Calculated properties

the reaction cyclo[CH2CH2CH2CHCH]* → cyclo[CH2CH2CHCHCH]* + H* on Ni/Si-terminated NiSi(010) (axes b < a < c)
functional: r2SCAN+rVV10//rev-vdW-DF2
remark: the same calculation in rev-vdW-DF2 missed its lab check; the saddle has no imaginary mode on a rigid slab; the barrier may be too low, as DFT didn't follow the whole path
transition-state energy relative to the adsorbed reactant: 1.21 eV
energy of the activated complex relative to the reactant in the gas phase: -1.10 eV

substitutional N on an O site near the amorphous Al2O3/amorphous InGaZnO4 interface, 6.6 Å into the amorphous InGaZnO4 from interface 2, at a site bonded to 2 Ga + 1 In + 1 Zn, Fermi level at the VBM of amorphous InGaZnO4, against N2 molecules and O2 molecules
functional: DFT-r2SCAN
remark: one site in one model; includes a wider rearrangement of the stack; not converged with the cell's size; its depth differs with its charge; not checked against measurements
formation energy (q = +1): 4.01 eV

O vacancy near the interface of Hf0.5Zr0.5O2 on SiO2 on Si(001), 4.6 Å into the amorphous Hf0.5Zr0.5O2 from interface 2, the first interface of SiO2 with Hf0.5Zr0.5O2, at a site bonded to 2 Hf + 1 Zr
functional: HISS
remark: one site in one model; shallow levels aren't counted; a lower structure may be missing
charge state of lowest formation energy over the whole Si band gap: 2 e

cubic Y2O3, H interstitial defect complexed with a vacant Y site, charge -1, spin 1/2, on the Y site with 6 O at a mean 2.28 Å, about C1 symmetry, nucleus: O with 4 Y at 2.28 to 2.35 Å, 2.81 Å from the atom with the most spin
functional: PBEsol on HSE06 geometries
remark: this charge is never the stable one
isotropic hyperfine parameter a for ¹⁷O: -10.2 MHz
¹⁷O anisotropic hfi parameter (A∥ − a)/2: -16.9 MHz
atomic spin population (Voronoi partitioning): 0.110 electrons